According to DFT-r2SCAN, Ga2Ge3N4 (P1) has a formation energy of -0.29 eV atom⁻¹.
According to r2SCAN+U, Li2Mn3Rh2O10 (I41) has a formation energy of -1.75 eV atom⁻¹.
According to r2SCAN+rVV10, RuSF2 (C2/m, #12) has a formation energy of -1.28 eV atom⁻¹.
According to vdW-DF3-opt2, BiYOS2 (P4/nmm, #129) has a formation energy of -1.86 eV atom⁻¹.
At the DFT-r2SCAN level, Ge2C (Cmmm, #65) (spin polarization neglected) shows a formation energy of 0.08 eV atom⁻¹.
According to B3LYP, calcium titanium trioxide (R-3, #148) has a formation energy of -3.43 eV atom⁻¹. As measured, CaTiO3 (β) has a formation enthalpy of -1660.6 kJ/mol (298 K).
At the r2SCAN+rVV10 level, TlGaSe (C2/m) (no spin) shows a formation energy of -0.36 eV atom⁻¹.
At the r2SCAN+rVV10 level, Ni3EuN3 (C2/c, #15) shows a formation energy of -0.28 eV atom⁻¹.
At the r2SCAN+rVV10 level, Ru2BiO5 (P21/m, #11) shows a formation energy of -1.05 eV atom⁻¹.
According to DFT-r2SCAN, GaGeSi2N5 (P21/c, #14) has a formation energy of -0.79 eV atom⁻¹.
At the r2SCAN+rVV10 level, CuSb3 (C2/m, #12) (spin polarization neglected) shows a formation energy of 0.03 eV atom⁻¹.
According to DFT-HSE06, V7NbO8 (I-42m, #121) has a formation energy of -2.30 eV atom⁻¹.
At the r2SCAN+rVV10 level, Ni2NbAs3 (Pmc21, #26) shows a formation energy of -0.46 eV atom⁻¹.
At the r2SCAN+rVV10 level, ZnAgAs (F-43m, #216) shows a formation energy of 0.03 eV atom⁻¹.
At the DFT-r2SCAN level, Sr2SbF (I-42d, #122) shows a formation energy of -2.15 eV atom⁻¹.
According to r2SCAN+rVV10, MnHoPS (P3m1, #156) has a formation energy of -1.51 eV atom⁻¹.